First-principles data

With B2GP-PLYP-D3(BJ)//ωB97X-D3(BJ), we obtain for the gas-phase dissociative electron attachment e⁻ + Si(iPr)F3 → SiF3⁻ + iPr (remark: not checked against measurements) a thermochemical reaction threshold ΔE(0 K) of 1.62 eV.
With CCSD(T)//ωB97X-D3(BJ), we obtain for the electron-attachment-induced fragmentation of vapor-phase SiHBr2I into SiBr2I⁻ and neutral H (remark: not checked against measurements) a thermochemical reaction threshold ΔE(0 K) of 0.51 eV.
Calculations on hcp Pb (orientation-averaged, single crystal, diffuse surface scattering (p = 0)) with r²SCAN + a Boltzmann size-effect model (remark: not checked against measurements; the phonons aren't converged; the lattice has imaginary phonons at 295 K in one or more functionals) yield a 295 K resistivity of a square nanowire, 5 nm × 5 nm cross-section of 44.3 μΩ·cm, a 295 K resistivity of a square nanowire, 10 nm × 10 nm cross-section of 35.2 μΩ·cm, a 295 K resistivity of a square nanowire, 20 nm × 20 nm cross-section of 30.7 μΩ·cm and a 295 K resistivity of a square nanowire, 50 nm × 50 nm cross-section of 28.2 μΩ·cm.
Calculations on the coherent twin boundary on (111) in InP (space group F-43m) (a rotation twin, under 3% compressive strain along the plane's normal, counting the work against that constant stress, repeated every 36 Å) with TASK on r²SCAN geometries (remark: not checked against measurements; a shift away from the gap comes only from the repetition) yield a computed narrowing of the energy gap E_g of -0.019 eV, a valence band edge shift with respect to the perfect crystal of -0.006 eV and a conduction band offset relative to the perfect crystal (positive upward) of 0.013 eV.
With r²SCAN+rVV10, we obtain for a Pca2_1 ZrO2 (111) slab in vacuum (5 cation layers) (polar axis along c, 6 H2O adsorbed on each surface per 46 Å² cell) (remark: not checked against measurements) a bulk-normalized polar displacement at the slab center (component along the bulk polarization) of 72 %, an absolute in-plane polar displacement of the cations with respect to the anions at mid-film of 0.210 Å and a polar displacement of cations relative to anions at the film center, toward the positive surface of 0.064 Å.
With r²SCAN+rVV10//rev-vdW-DF2, we obtain for the reaction 3 MoH2Cp2(g) + SiH4(g) → Mo3Si(s) + 6 CpH(g) + 2 H2(g) (remark: this method missed its lab check, putting depositions too far uphill) a ΔE_rxn (electronic) of -0.49 eV, a Gibbs free energy change at 200 °C for gaseous reactants and products each at 1 bar of -3.39 eV, a Gibbs free energy change at 300 °C for gaseous reactants and products each at 1 bar of -4.02 eV and a Gibbs free energy change at 400 °C for gaseous reactants and products each at 1 bar of -4.64 eV.
Calculations on the reaction Al(C2H5)2(acac)* → Al(C2H5)(acac)* + C2H5* on Al-terminated RuAl(100) (acac: acetylacetonate) with rev-vdW-DF2 (remark: this method missed its lab check) yield an intrinsic activation energy of the surface step, from the adsorbed reactant of 0.53 eV and an E_TS relative to the gas-phase reactant of -2.19 eV.
With HSE, we obtain for interstitial O in a stack of monoclinic HfO2(001) between Ti3AlC(001) electrodes (4.1 Å inside the electrode from interface 1, 7.5×10¹³ per cm²) (remark: one site in one model; run without spin) a net Bader charge of the O atom of -1.67 e.
Calculations on a C atom (bonded to H, N and C, and to 2 Mo of the surface) of intact adsorbed pyridine on bare Mo(110) (coverage 0.89 per nm²) with PBEsol ΔSCF on r²SCAN+rVV10 geometries (remark: its lab check passed, but had no case like this) yield a C 1s binding energy (referenced to the Fermi level, calibrated to one measured line) of 285.24 eV.
Calculations on the reaction Cu(dmap)2* → Cu(dmap)* + dmap* on Al-terminated θ-CuAl2(001) precovered with 3.8 CH3 per nm² (1.83 nm² cell, dmap: 1-dimethylamino-2-propoxide) with r²SCAN+rVV10//rev-vdW-DF2 (remark: the same calculation in rev-vdW-DF2 missed its lab check on clean surfaces' barriers; the saddle has no imaginary mode on a rigid slab; the surface itself rearranges; the layer rearranges into a higher form than its reference, and a lower one may exist; the search may have missed a lower arrangement of the layer; it binds differently on the clean surface) yield a ΔΔE_TS (covered − clean, each vs. gas phase) of -0.22 eV.
With LAK, we obtain for hexagonal YNiIn (space group P-62m) (r2SCAN-optimized geometry) a v_F (Fermi-surface average) of 4.25 ×10⁵ m/s.
With r²SCAN, we obtain for wurtzite ZnO with Be on 25% of the cation sites (stress-free, one quasi-random Zn36Be12O48 cell, single domain) (remark: the same calculation in r2SCAN+rVV10 missed its lab check; functionals disagree widely) a piezoelectric charge coefficient (d33) of 7.5 pm/V and an effective d33,f of a film clamped by its substrate, along c of 4.06 pm/V.
With PBE0-D3(BJ)//ωB97X-D3(BJ), we obtain for the gas-phase dissociative electron attachment e⁻ + InMe2(OSiH3) → InMe2 + SiH3O⁻ (remark: not checked against measurements) a thermochemical reaction threshold ΔE(0 K) of 1.06 eV.
With r²SCAN+rVV10, we obtain for the reaction Si-C + HF → Si-F + H-C of one molecule with one Si-C bond in silicon oxycarbide (amorphous, 9 at% C, 0 at% H, model formula Si42C10O64) (at one 1.97 Å bond picked for a low transition state, with the attacked Si bonded to 2 O and 2 C, and the leaving C to 4 Si at angles of 84°, 104° and 129° to the bond, at the transition state) (remark: the glass is a bond-switching model) a net Bader charge of the silicon atom under attack of 3.02 e, a Bader charge on the leaving C atom of -2.55 e, a Bader charge of the fluorine from the molecule of -0.78 e and a q_Bader(transferred H) of 0.56 e.
Calculations on the reaction N-H* + WCl5 → N-WCl4* + HCl (first ligand exchange) on β-Si3N4(0001) with 6.0 NH2 and 6.0 NH per nm² (1.50 nm² cell) with rev-vdW-DF2//r²SCAN+rVV10 (remark: r2SCAN+rVV10 missed its lab check on barriers; a lower path may exist) yield an activation barrier from an intermediate of 0.53 eV, an apparent barrier referenced to separated reactants of -0.82 eV and an E_a,rev (from an intermediate) of 0.28 eV.
Calculations on the surface reaction N2H4(ads) + Cl(ads) → NH2NH(ads) + HCl(ads) on W(110) with r²SCAN+rVV10//rev-vdW-DF2 (remark: not checked against measurements) yield a reaction energy E_rxn, non-interacting separate adsorbates of 1.15 eV.
Calculations on wurtzite-type Al0.75Sc0.25N with yttrium substituted on 16.7% of the cation sites (film orientation (0001), -1% biaxial strain, single quasi-random Al28Sc12Y8N48 supercell, mono-domain) with r²SCAN+rVV10 (remark: this method missed its lab check) yield a piezoelectric modulus d33,f of a laterally clamped film along the surface normal of 10.84 pm/V.
With LAK ΔSCF on r²SCAN geometries, we obtain for an O atom (bonded to 2 Si at 1.61 to 1.63 Å with an angle of 146°; 5.3 Å into the amorphous SiO2 from the electrode's outer plane) in a stack of amorphous SiO2 between TaN(001) electrodes with 4.0 more O per nm² (remark: atoms' shifts narrowly missed their lab check; one small model of the interface; the shift's zero is unsure by a few tenths of an eV) an O 1s XPS chemical shift referenced to the average binding energy of amorphous SiO2 sites 3 to 5.5 Å from the metal of 0.19 eV.
With r²SCAN+rVV10//rev-vdW-DF2, we obtain for the sublimation In2(C7H13N2)2(Me)4(s) → In2(C7H13N2)2(Me)4(g) (C7H13N2 has SMILES CC(C)[N-]C1=NCCC1) (hypothetical molecular crystal, P21/c, primitive cell containing 2 f.u., structure prototype: the Al analog) (remark: the same calculation in rev-vdW-DF2 missed its lab check on differences between like compounds; the real compound may be bridged, and far less volatile) a ΔE_sub (static, no vibrations) of 146.6 kJ mol⁻¹ and an estimated sublimation enthalpy ΔH_sub at 298 K (static ΔE_sub − 2RT) of 141.7 kJ mol⁻¹.
With r²SCAN, we obtain for a Zn atom (bonded to 4 O; 3.19 Å from the defect) (the higher in coupling of 2 such) at an O vacancy holding two H (charge +2; as one H on metal and a hydroxyl; the missing O was bonded to 3 Zn; nearest metals Zn at 1.8 Å, Zn at 2.2 Å, Zn at 2.5 Å, Zn at 3.2 Å and In at 3.7 Å) in a-InGaZnO4 obtained at a quenching rate of 270 K ps⁻¹ (remark: such values missed their lab check; a learned potential made the glass) a ⁶⁷Zn C_Q of 25.1 MHz and an asymmetry parameter η of the electric field gradient tensor of 0.32.
With HSE06 on r²SCAN geometries, we obtain for an O atom (bonded to 2 In and 2 Zn; 3.22 Å from the defect) at an O vacancy (charge 0; the missing O was bonded to 2 In and 1 Zn; nearest metals Zn at 1.7 Å, In at 1.9 Å, In at 2.1 Å, In at 3.3 Å and Zn at 3.5 Å) in amorphous oxide with a metal composition of In:Ga:Zn = 2:1:3 (remark: such values missed their lab check; a learned potential made the glass; it may ionize in a larger cell) a C_Q(¹⁷O) of -1.99 MHz.
With r²SCAN+rVV10, we obtain for a Pca2_1 HfO2 (111) slab in vacuum (5 cation layers) ([001] polar axis, 1×2 in-plane supercell, 1 extra O²⁻ on the positive surface and 1 missing from the negative surface per 90 Å²) (remark: not checked against measurements; the k-mesh can miss a band edge) an IE (positive polar face) of 6.96 eV, a VBM depth below the vacuum level of the negative polar face of 6.71 eV, a χ (P⁺ surface) of 2.50 eV, a P− surface electron affinity of 2.26 eV and a computed energy gap (counting any surface states) of 4.45 eV.
Calculations on the CuCl + OH⁺ product channel in the gas-phase dissociation of CuCl(OH)⁺ with ωB97M-V//ωB97X-D3(BJ) (remark: not checked against measurements; the double hybrid and the other functionals disagree; unsure, as CCSD(T) disagrees; a ground state's spin is unsure) yield a 0 K dissociation energy of 4.72 eV.
With r²SCAN+rVV10, we obtain for the reaction Hf(NMe2)4 → C8H23HfN4* + H* (by C-H scission; Hf(NMe2)4 = tetrakis(dimethylamido)hafnium) at a full inhibitor layer of pyridine (bound by pyridine → pyridine*; 2.5 per nm²), less one molecule per cell, on pristine Ru(0001) (1.57 nm² supercell) (remark: other bonds change too; the inhibitors move aside, over an unknown barrier) a q_B(reacting Ru, TS) from Bader charge analysis of 0.07 e, a q_B(reacting C, TS) from Bader charge analysis of 0.15 e and a q_B(reacting H, TS) from Bader charge analysis of -0.02 e.